Computed values

With MACE-MPA-0 (machine-learned potential), we obtain for BiNaTe2 in Fdd2 a bulk modulus K of 18 GPa.
Calculations on ZnCoO2 in P3m1 with rigid-ion Morse (force field) (remark: not the ground state) yield a bulk modulus K of 133 GPa.
With SevenNet-0 (machine-learned potential), we obtain for Ni in Fm-3m a bulk modulus K of 225 GPa. Experimentally, it has a bulk modulus of 177.3 GPa (soft).
With SevenNet-l3i5 (machine-learned potential), we obtain for W2TiRuO8 in P2/m (remark: doubtful: it relaxed to a cell whose proportions differ from the given one's by over 8%) a bulk modulus K of 211 GPa.
Calculations on Ge4SSe3 in P4/mmm with PBEsol yield a bulk modulus K of 68 GPa.
Calculations on MnSnO3 in R3c with rigid-ion Morse (force field) yield a bulk modulus K of 166 GPa. Experiment gives MnSnO3 (perovskite, Pnma) a bulk modulus of 196 GPa (high-pressure phase, extrapolated to zero pressure, diamond-anvil powder XRD).
Calculations on Cd4ZnSe4Te in R3m with PBE yield a bulk modulus K of 44 GPa.
Calculations on PtLi2P2O7 in Imma with PET-OMat-S (machine-learned potential) yield a bulk modulus K of 35 GPa.
With PBEsol, we obtain for Al2InSb3 in P3m1 a bulk modulus K of 50 GPa.
With PET-MAD-S 1.6 (machine-learned potential), we obtain for MoAl7 in Pm-3 a bulk modulus K of 114 GPa.
With PBE+D3(BJ), we obtain for TiSe2 in P-3m1 (in the unit cell of HfSe2) a bulk modulus K of 13 GPa.
Calculations on MnCaSSe in R3m with PET-OMat-S (machine-learned potential) (remark: not the ground state) yield a bulk modulus K of 61 GPa.
With SevenNet-0 (machine-learned potential), we obtain for Ir2PtNiAl4 in Pm a bulk modulus K of 174 GPa.
With PBEsol, we obtain for Al2PAs in R3m a bulk modulus K of 76 GPa.
With PET-OMat-S (machine-learned potential), we obtain for CuAu-ordered AlGaAs2 in P-4m2 a bulk modulus K of 63 GPa.
Calculations on PdNiSi4 in R-3m with PET-OMat-S (machine-learned potential) (remark: doubtful: it relaxed to a cell whose proportions differ from the given one's by over 8%) yield a bulk modulus K of 132 GPa.
Calculations on 2H-GaAs with RPBE+D3 yield a bulk modulus K of 66 GPa. As measured, GaAs (cubic, F-43m) has a bulk modulus of 75 GPa.
Calculations on FeSi2 in Fm-3m with PBE yield a bulk modulus K of 173 GPa. As measured, FeSi2 (Cmce) has a bulk modulus of 243.5 GPa.
Calculations on NaHgP in P63mc with r²SCAN+D3(BJ) yield a bulk modulus K of 34 GPa.
With PET-OMat-S (machine-learned potential), we obtain for PtNi in P4/mmm (in the unit cell of NiFe) a bulk modulus K of 513 GPa.
Calculations on AgPtZr2 in P4/mmm with PET-OMat-S (machine-learned potential) yield a bulk modulus K of 127 GPa.
Calculations on FeCoB2 in Amm2 with SevenNet-l3i5 (machine-learned potential) yield a bulk modulus K of 278 GPa.
Calculations on MoV2 in Fd-3m with PBE yield a bulk modulus K of 212 GPa.
Calculations on NbTaAg2O6 in R-3 with SevenNet-0 (machine-learned potential) yield a bulk modulus K of 165 GPa.
Calculations on TaC in P-62m (in the unit cell of TaN) with PET-OMat-S (machine-learned potential) yield a bulk modulus K of 327 GPa. As measured, unstrained TaC (Fm-3m) has a bulk modulus of 330 GPa.
Calculations on NaAgO in P4/mmm with PBE yield a bulk modulus K of 52 GPa.
With PET-OMat-S (machine-learned potential), we obtain for MnSnS2 in C2/m a bulk modulus K of 63 GPa.
Calculations on CaTiO2S in P4/mmm with MACE-MPA-0 (machine-learned potential) yield a bulk modulus K of 125 GPa.
With SCAN, we obtain for beta′-CdAg a bulk modulus K of 94 GPa.
With WC, we obtain for SnGe in P63mc a bulk modulus K of 53 GPa.
Calculations on AlGa2P2As in P3m1 with GFN1-xTB (tight binding) yield a bulk modulus K of 66 GPa.
Calculations on ZnAu3 in Pm-3m with PBE yield a bulk modulus K of 130 GPa.